First-principles data

- α-cristobalite SiO2(101) with 4.9 single silanols per nm², surface O atom (bonded to Si, and to Zr of the adsorbate; 0.4 Å below the adsorbate-free surface's top heavy atom) beside the adsorbed product of the step O-Zr(NMe2)3* + H2O → O-Zr(NMe2)2(OH)* + HNMe2 (earlier: Zr(NMe2)4 binds at O-H and loses NMe2 as HNMe2), coverage 0.61 per nm²: r2SCAN ΔSCF on r2SCAN+rVV10 geometries (remark: its lab check passed, but had no case like this; the product may have lower forms) EB(O 1s) (adsorbate-free surface E_vac = 0, calibrated to one experimental line) 536.82 eV, O 1s core-level shift with respect to the substrate line -1.15 eV, O 1s initial-state shift vs. the substrate line -0.41 eV, final-state component of the O 1s CLS (referenced to the substrate line) -0.74 eV
- clean (1-102)-oriented α-Al2O3 surface: HSE06 ΔSCF on r2SCAN+rVV10 geometries binding energy Eb of the 1s level of interior oxygen approximately 4 Å deep (with respect to the vacuum level, aligned to one measured peak) 535.91 eV